DFT results

gas-phase proton-transfer reaction Sn(CH3)2Cl2 + HCl → Sn(CH3)Cl3 + CH4 | ωB97M-V//ωB97X-D3(BJ) | Eckart tunneling factor at the highest transition state (100 °C) 2.7 | Eckart tunneling factor at the highest transition state (200 °C) 1.8 | Eckart tunneling factor at the highest transition state (300 °C) 1.5 | Eckart tunneling factor at the highest transition state (400 °C) 1.3
silylation channel of the gas-phase WO2Cl2 + SiH2Cl2 reaction leading to WO2(SiHCl2)Cl + HCl | transition-state theory with Eckart tunneling on r2SCAN-D4//ωB97X-D3(BJ) (remark: not checked against measurements) | log10 of the rate constant in cm³ molecule⁻¹ s⁻¹ (100 °C, high-pressure limit) -37.5 | log10 of the rate constant in cm³ molecule⁻¹ s⁻¹ (200 °C, high-pressure limit) -32.7 | log10 of the rate constant in cm³ molecule⁻¹ s⁻¹ (300 °C, high-pressure limit) -29.5 | log10 of the rate constant in cm³ molecule⁻¹ s⁻¹ (400 °C, high-pressure limit) -27.3
Zn2SnO4 [P4122], arsenic-for-oxygen substitution (As_O), at the 8d position surrounded by 3 Zn and 1 Sn atoms at 2.04 Å on average | DFT (r2SCAN) (remark: the spin is unsure) | unpaired electrons (charge +3) 0.0 | unpaired electrons (charge +2) 1 | local moment on the As atom (charge +2, in its PAW sphere) 0.35 μB
borosilicate glass (Si30B8O72 model, Si:B = 15:4), reaction B-O + HCl → B-Cl + H-O of one molecule with one B-O bond, at one 1.36 Å bond chosen for a low-energy saddle point, where the B under attack has 3 O neighbours and the leaving O has 1 B and 1 Si, its other bond lying at 138° to this one | transition-state theory on r2SCAN+rVV10 (remark: not checked against measurements; the glass is a bond-switching model; the attacked bond doesn't fully break; no tunnelling or back reaction) | log10 of the prefactor in s⁻¹ (including the zero-point term, 25 °C) 12.3 | log10 of the rate constant in s⁻¹ (once the molecule is beside the bond, 400 °C) 4.7 | log10 of the rate per bond in s⁻¹ (in equilibrium with the gas at 1 bar, 400 °C) 1.6 | log10 of the prefactor in s⁻¹ (including the zero-point term, 400 °C) 11.8 | log10 of the rate constant in s⁻¹ (once the molecule is beside the bond, 900 °C) 7.6 | log10 of the rate per bond in s⁻¹ (in equilibrium with the gas at 1 bar, 900 °C) 3.4
B-Gd co-doped wurtzite AlN with 4.17% B and 4.17% Gd on the cation sites, zero stress, single Al44B2Gd2N48 SQS, lowest-energy unconstrained switching path found, 48 f.u. reversed | DFT (LDA) (remark: not checked against measurements) | switching barrier 80.4 meV per formula unit
AlN(0001), with OH on three in four of the top Al atoms and H2O on the rest, surface O atom (bonded to Al, and to B of the adsorbate; level with the adsorbate-free surface's top heavy atom) beside intact adsorbed BCl3, coverage 1.00 per nm² | r2SCAN+rVV10 (remark: the slab has an unscreened polarization field; the surface is metastable, as it has a lower form; a bond of the surface opens) | bond length O-Al 1.73 Å | bond length O-B (to the adsorbate) 1.35 Å
amorphous 10:1:1 indium-gallium-zinc oxide, In atom (with a share of the trapped electrons; neighbours O at 2.09, 2.20, 2.31 and 2.32 Å; nearest metal In at 2.89 Å; 2.71 Å from the defect) at interstitial H (charge -1; as a hydroxyl; nearest metals Ga at 2.5 Å, In at 2.7 Å, In at 2.9 Å, In at 2.9 Å and In at 2.9 Å) | LAK on r2SCAN geometries (remark: such values missed their lab check, which had only other elements; a learned potential made the glass; metals trap two of the electrons, and in HSE06 such forms are almost never as stable as charge +1) | quadrupole coupling C_Q of ¹¹⁵In -397 MHz | field-gradient asymmetry η 0.18
OH-terminated amorphous InGaZnO4 (6.9 OH nm⁻²), Ti atom (in C4H13N2OTi; bonded to O and 2 N, and to 2 O of the surface) of the adsorbed product of the step O-Ti(NMe2)3* + H2O → O-Ti(NMe2)2(OH)* + HNMe2 (earlier: Ti(NMe2)4 binds at O-H and loses NMe2 as HNMe2), adsorption density 0.86 nm⁻² | HSE06 ΔSCF on r2SCAN+rVV10 geometries (remark: not checked against measurements; one small patch, and a learned potential made the glass; the surface is metastable, as it has a lower form; the product may have lower forms; less sure for a transition metal in a compound) | core-level Ti 2p3/2 binding-energy shift (relative to Ti bonded to 4 N in gaseous Ti(NMe2)4) 1.04 eV
amorphous 2:1:1 indium-gallium-zinc oxide, In atom (with a share of the trapped electrons; neighbours O at 2.14, 2.17, 2.21 and 2.39 Å; H at 2.30 Å; nearest metal Zn at 2.88 Å; 1.89 Å from the defect) at an O vacancy with one H 2.6 Å away (charge -1; as H on metal; the missing O was bonded to 2 In and 2 Zn; the metals nearest to the vacant site are Zn at 1.6 Å, In at 1.9 Å, In at 2.1 Å, Zn at 2.5 Å and Zn at 3.5 Å) | HSE06 ΔSCF on r2SCAN geometries (remark: not checked against measurements; a learned potential made the glass; metals trap two of the electrons, and in HSE06 such forms are almost never as stable as charge +1; without the cell's charged background, about 0.2 eV higher per unit of positive charge) | core-level In 3d binding-energy shift (relative to its element's mean in the defect-free film) 0.02 eV
CH2CCH2 adsorbed on Ir(111) precovered with 6.2 CH3C per nm², 1.61 nm² cell | rev-vdW-DF2 | shortest bond from adsorbate C to surface Ir 2.05 Å | C-H bond length within the adsorbate 1.10 Å | longest C-C bond length within the adsorbate 1.46 Å
HfSiO4 [I41/amd], La on Hf's site next to interstitial H, in its lowest form at each charge | hybrid DFT (HSE06) (remark: the supercell may bias an open shell's anisotropy; a charge isn't stable at this strain; not checked against measurements) | change in formation energy at +2% biaxial strain in the (001) plane (charge +1, Fermi level at the valence band top) -575 meV
near-interfacial C_i defect in the Al2O3-on-4H-SiC(0001) structure, 0.6 Å past interface 2 into amorphous Al2O3 on the 4H-SiC(000-1) C face, bonds to 1 C and 1 O when charged +2, to 1 Al, 1 C and 1 O when charged -4 | HISS (remark: one site in one model; shallow levels aren't counted; includes a wider rearrangement of the stack) | stable charge with the Fermi level at the VBM of 4H-SiC 0.00 e | stable charge with the Fermi level at the CBM of 4H-SiC -4 e